Simulation summary

[DFT (LDA)] L12 Ni3Pt: enthalpy of formation = 0.0 eV per atom
[PW91] V2Ir3Cu3 [P-4m2] (remark: doubtful: it includes the strain energy of another functional's geometry): enthalpy of formation = -0.1 eV per atom
[DFT-PBEsol] K2HCl [P4/mbm] (remark: doubtful: it includes the strain energy of another functional's geometry): enthalpy of formation = -1.0 eV per atom
[MACE-MPA-0 (machine-learned potential)] La3AgSiS7 [P6_3]: enthalpy of formation = -1.6 eV per atom
[WC] Cs5RbBr6 [P2/m]: enthalpy of formation = -2.1 eV per atom
[PW91] HfCoSi4 [Amm2] (remark: doubtful: it includes the strain energy of another functional's geometry): enthalpy of formation = -0.2 eV per atom
[revPBE] MnVAs2Br2 [Pm] (remark: doubtful: it includes the strain energy of another functional's geometry): enthalpy of formation = -0.2 eV per atom
[PET-OMat-S (machine-learned potential)] MoAl5 [R-3c]: enthalpy of formation = -0.2 eV per atom
[DFT (LDA)] GaSi3 [Fm-3m]: enthalpy of formation = 0.4 eV per atom
[DFT (LDA)] Ti2HfMoSi4 [Pmm2] (remark: doubtful: it relaxed to a cell whose proportions differ from the given one's by over 8%): enthalpy of formation = -0.5 eV per atom
[DFT (LDA)] Cd3PbO4 [I4mm] (remark: doubtful: it includes the strain energy of another functional's geometry): enthalpy of formation = -1.0 eV per atom
[DFT-PBEsol] Sr2FeNbO6 [P4/mmm] (remark: doubtful): enthalpy of formation = -2.6 eV per atom
[MACE-MPA-0 (machine-learned potential)] Ag2InGaO4 [C2/m]: enthalpy of formation = -1.3 eV per atom
[SevenNet-l3i5 (machine-learned potential)] TiO [P6_3/mmc]: enthalpy of formation = -2.5 eV per atom [experiment: TiO (cubic, Fm-3m): formation enthalpy = -519.7 kJ/mol (298 K)]
[DFT-PBE] MoReTe4 [P-6m2] (remark: doubtful: it includes the strain energy of another functional's geometry): enthalpy of formation = 0.0 eV per atom
[DFT-PBEsol] Li4Ru3NiO8 [R-3m]: enthalpy of formation = -1.3 eV per atom
[DFT-PBE] Ga2ZrWO8 [Amm2]: enthalpy of formation = -2.1 eV per atom
[DFT-PBEsol] KBiTi2O6 [Amm2]: enthalpy of formation = -2.6 eV per atom
[SevenNet-0 (machine-learned potential)] Ba2TiNbSe6 [P-3m1]: enthalpy of formation = -1.4 eV per atom
[LAK] CrB-type YSi [Cmcm] (remark: doubtful: it includes the strain energy of another functional's geometry): enthalpy of formation = -0.8 eV per atom [experiment: formation enthalpy = -135 kJ/mol, or -0.698 eV/atom (298 K)]
[PET-OMat-S (machine-learned potential)] Co5Ni2Cu [P3m1]: enthalpy of formation = 0.0 eV per atom
[SevenNet-0 (machine-learned potential)] K3TaNb2O9 [P4mm]: enthalpy of formation = -2.6 eV per atom
[DFT (LDA)] 3C-SiC [F-43m]: enthalpy of formation = -0.3 eV per atom [experiment: formation enthalpy = -62.7 kJ/mol (3C, 298 K)]
[DFT-PBEsol] T2-Mo5B2Si: enthalpy of formation = -0.5 eV per atom